{"formula": "SrB2C2", "sg": "I4/mcm", "xc": "PET-OMAD-S (machine-learned potential)", "Hill shear modulus [GPa]": 94.00, "modulus of elasticity (Hill average) [GPa]": 228.3, "elastic stiffness coefficient c11 [GPa]": 384.9, "elastic stiffness coefficient c12 [GPa]": 178.8, "elastic stiffness coefficient c13 [GPa]": 29.02, "elastic stiffness coefficient c33 [GPa]": 151.8}
{"formula": "chalcopyrite AgFeSe2", "xc": "MACE-MPA-0 (machine-learned potential)", "E_form [eV per atom]": -0.08}
{"formula": "ordered MgHf0.5Zr0.5N2", "sg": "P2/m", "case": "under biaxial strain of +1.2% in the (010) plane", "xc": "r2SCAN", "unit-cell parameter a [Å]": 5.500, "cell length b [Å]": 3.179, "lattice parameter c [Å]": 5.596, "crystal density [g/cc]": 6.753, "average nearest-neighbour interatomic distance [Å]": 2.231, "minimum first-shell distance around Zr [Å]": 2.220}
{"formula": "BaAg2AuZn", "sg": "I4mm", "xc": "r2SCAN", "N(E) within ~0.2 eV of E_F [states/eV per atom]": 0.387, "intraband plasma frequency ω_p (isotropic average) [eV]": 4.781, "bare in-plane plasma frequency ω_p,ab [eV]": 4.654, "intraband plasma energy for polarisation parallel to the c axis [eV]": 5.027, "directionally averaged resistivity–mean free path product [10⁻¹⁶ Ω m²]": 17.26, "resistivity–mean free path product in the basal plane [10⁻¹⁶ Ω m²]": 18.02}
{"formula": "Ta2W2CN3", "sg": "Pm", "xc": "PBEsol", "N(E) within ~0.2 eV of E_F [states/eV per atom]": 0.248, "Hill shear modulus [GPa]": 249.6, "modulus of elasticity (Hill average) [GPa]": 614.8, "Poisson's ratio (Hill)": 0.231, "v_L (polycrystal) [km s⁻¹]": 6.761, "polycrystalline transverse sound velocity [km s⁻¹]": 3.997}
{"formula": "VPdGa", "sg": "P-62m", "xc": "PBEsol+DMFT", "largest lasting magnetic moment of any d shell in the paramagnetic regime [Bohr magnetons]": 1.670, "largest instantaneous d-shell magnetic moment [Bohr magnetons]": 2.477, "effective mass enhancement": 2.678}
{"formula": "RbRhSe2", "sg": "R-3m", "xc": "rev-vdW-DF2", "reciprocal of the direction-averaged inverse hole effective mass [m0]": 1.075}
{"formula": "FeCo2Pt6Ni3", "sg": "C2/m", "xc": "PBEsol", "magnetization M [μB per atom]": 0.96}
{"formula": "Na2HgSnS3Te", "sg": "Cm", "xc": "PBEsol", "frequency of the lowest Γ-point optical mode (negative values denote imaginary frequencies) [cm^-1]": 33.96}
{"formula": "CrRu2Pb", "sg": "R-3m", "case": "lattice parameters set to CrRu2Sn values", "xc": "HSE06", "magnetization M [μB per atom]": 0.00}
{"formula": "ordered Mg0.2Cd0.4Hg0.4S", "sg": "Imm2", "xc": "r2SCAN", "average electron effective mass [m0]": 0.14}
{"formula": "K2SCl4I2", "sg": "I4/m", "xc": "PBEsol", "elastic stiffness coefficient c44 [GPa]": 5.58, "highest zone-center phonon frequency of the computed cell [cm^-1]": 329.8, "Poisson's ratio (Hill)": 0.327, "v_L (polycrystal) [km s⁻¹]": 2.450, "polycrystalline transverse sound velocity [km s⁻¹]": 1.241, "Debye temperature derived from elastic moduli [K]": 133.7}
{"formula": "ordered Sn0.9Si0.1", "sg": "R3m", "xc": "LDA", "E_form [eV per atom]": 0.05}
{"formula": "YInSc2Ga2N6", "sg": "Cm", "xc": "PBEsol", "V/N [Å3/atom]": 12.2}
{"formula": "Fr2RhF5", "sg": "P4/mmm", "xc": "PBEsol", "magnetization M [μB per atom]": 0.02}
{"formula": "GaNbO4", "sg": "C2/m", "case": "under biaxial strain of +4.5% in the (010) plane", "xc": "r2SCAN", "calculated band gap [eV]": 4.18}
{"formula": "Rb2CAs2", "sg": "C2/m", "xc": "r2SCAN", "V/N [Å3/atom]": 35.4}
{"formula": "Mg6TiO8", "sg": "Fm-3m", "case": "uniaxially strained by -1.5% along [001]", "xc": "HSE06", "V/N [Å3/atom]": 9.9}
{"formula": "SrAg3Ga2", "sg": "P6/mmm", "xc": "r2SCAN", "unit-cell parameter a [Å]": 5.785, "lattice parameter c [Å]": 4.309, "crystal density [g/cc]": 7.322, "average nearest-neighbour interatomic distance [Å]": 2.828, "Ga–neighbour distance averaged over the 6 closest atoms [Å]": 2.726}
{"formula": "AsSe5F", "sg": "P1", "xc": "BEEF-vdW", "remark": "doubtful: it relaxed to a cell whose proportions differ from the given one's by over 8%", "reciprocal of the direction-averaged inverse hole effective mass [m0]": 0.788}
{"formula": "BeCd2ZnTe4", "sg": "R3m", "xc": "PBEsol", "reciprocal of the direction-averaged inverse hole effective mass [m0]": 0.213, "Hill shear modulus [GPa]": 19.14, "modulus of elasticity (Hill average) [GPa]": 50.43, "elastic stiffness coefficient c11 [GPa]": 70.82, "elastic stiffness coefficient c12 [GPa]": 30.91}
{"formula": "NaBeAs", "sg": "P-6m2", "xc": "PBEsol", "elastic stiffness coefficient c13 [GPa]": 4.47, "elastic stiffness coefficient c33 [GPa]": 63.10, "elastic stiffness coefficient c44 [GPa]": 10.25, "Poisson's ratio (Hill)": 0.242}
{"formula": "Ta3Si", "sg": "I4/mmm", "case": "lattice parameters set to Zr3Si values", "xc": "N12", "N(E) within ~0.2 eV of E_F [states/eV per atom]": 1.358, "mean magnitude of the group velocity on the Fermi surface [10⁵ m/s]": 2.233}
{"formula": "Hf3S4Te2", "sg": "P3m1", "xc": "rVV10", "remark": "without LO-TO splitting", "ω_max(Γ) [cm^-1]": 302}